Simulation summary

| crystal | symmetry | case | method | remark | result |
|---|---|---|---|---|---|
| bare monoclinic HfO2(-111) | - | intact adsorbed Si(OEt)4, coverage 0.76 per nm² | r2SCAN on r2SCAN+rVV10 geometries | - | adsorption-induced vacuum level shift ΔE_vac (relative to the surface without adsorbate) -1.12 eV |
| amorphous indium gallium zinc oxide with an atomic ratio of In:Ga:Zn = 3:2:1 | - | O atom (bonded to 1 In and 2 Ga; 3.73 Å from the defect) at an O vacancy holding one H (charge -1; as H on metal; the missing O was bonded to 1 In, 1 Ga and 1 Zn; nearest metals In at 1.9 Å, Ga at 2.0 Å, Zn at 2.4 Å, In at 2.5 Å and Ga at 3.0 Å) | r²SCAN | such values missed their lab check; a learned potential made the glass; it may ionize in a larger cell; metals trap two of the electrons, and in HSE06 such forms are almost never as stable as charge +1; includes a lasting rearrangement of the glass | ¹⁷O NMR quadrupolar coupling parameter C_Q 5.18 MHz; EFG asymmetry parameter η 0.18 |
| the reaction AlH2(EtCp)* → AlH2* + (EtCp)* on Al-terminated Ni2Al3(10-11) | - | - | optB88-vdW//rev-vdW-DF2 | the same calculation in rev-vdW-DF2 missed its lab check | transition-state energy relative to the gas-phase reactant -2.03 eV |
| Nb | Im3̄m | brittle cleavage on a (110) plane containing an interstitial hydrogen layer, H areal density 3.24 nm⁻², i.e. 1 per 4 in-plane primitive cells, uncharged cell, interlayer spacing 2.34 Å at the cut | PBEsol on rescaled r2SCAN geometries | not checked against measurements | change in rigid work of separation per H atom relative to the pure crystal -0.13 eV; rigid-block cohesive strength estimated at the separation of maximum traction in r2SCAN 28.7 GPa; relative change in maximum cleavage stress with respect to the pristine crystal, estimated at the separation where the r²SCAN traction peaks 7.3 % |
| coherent epitaxial film of Al₀.₂₅Ga₀.₇₅N on the (0001) surface of GaN | - | Al atom (bonded to 3 N at 1.87 to 1.91 Å; 1.9 Å from the defect's centre; 1.0 Å into the Al0.25Ga0.75N from the interface at the N face (000-1) of GaN) at an N vacancy (charge 0; spin moment 1 μB; 1.6 Å into the Al0.25Ga0.75N from the interface at the N face (000-1) of GaN) in a stack | HSE06 ΔSCF | atoms' shifts narrowly missed their lab check; one small model of the interface; the alloy is an ordered stand-in; the mean of any spin-split line; includes a move of the unpaired electrons, which photoemission may not show; the frozen core made Al's shifts 12% off in test molecules | Al 2p core-level shift relative to the same atom in the defect-free structure 0.00 eV |
| α-cristobalite SiO₂ (101) with silanol number αOH = 4.9 nm⁻² (single silanols) | - | C atom (in C8H17N2Ni; bonded to 3 H and C; 1.1 Å above the adsorbate-free surface's top heavy atom) of the adsorbed product of the step O-H* + Ni(iPr-amd)2 → O-Ni(iPr-amd)* + HiPr-amd (iPr-amd = N,N'-diisopropylacetamidinato), adsorbed at a surface density of 0.61 × 10¹⁴ per cm² | r2SCAN on r2SCAN+rVV10 geometries | the product may have lower forms | C Bader charge (ground state) -0.02 e; final-state Bader charge of C, including the core-hole charge -1.11 e; Bader electrons gained by the adsorbate upon core-hole creation (overestimates the charge transfer) 0.07 |
| decomposition of SiHBr₂* to SiBr₂* and H* on the Sc/Si-terminated (010) surface of ScSi indexed with c < a < b | - | - | harmonic transition-state theory on optB88-vdW//rev-vdW-DF2 | the same calculation in rev-vdW-DF2 missed its lab check on barriers; an adsorbate has partly split; only an estimate, as no saddle converged | log10 of the forward rate constant in s⁻¹ at 200 °C 12.4; log10 of the forward rate constant in s⁻¹ at 300 °C 12.6; log10 of the forward rate constant in s⁻¹ at 400 °C 12.8 |
| NO on a Ge(100)-(2×1) slab whose dimer atoms each carry one Cl | - | associative (non-dissociative) adsorption at 0.78 nm⁻² | r2SCAN+rVV10 | not checked against measurements; at best metastable, as a reacted form is lower in r2SCAN+rVV10 | E_ads (negative for stable adsorption) -0.15 eV |